melt-quenched amorphous InGaZnO4 (quench rate 3 K/ps), Zn atom (neighbours O at 1.95, 2.00 and 2.05 Å; H at 1.75 Å; nearest metal Ga at 2.94 Å; 1.75 Å from the defect) at an O vacancy holding one H (charge +1; as H on metal; the missing O was bonded to 3 In and 1 Zn; nearest metals Zn at 2.0 Å, In at 2.0 Å, In at 2.7 Å, In at 3.1 Å and Ga at 3.3 Å); HSE06 ΔSCF on r²SCAN geometries (remark: not checked against measurements; a learned potential made the glass; without the cell's charged background, about 0.2 eV higher per unit of positive charge); Zn 2p chemical shift in binding energy, referenced to the average of all Zn sites in the defect-free film 0.12 eV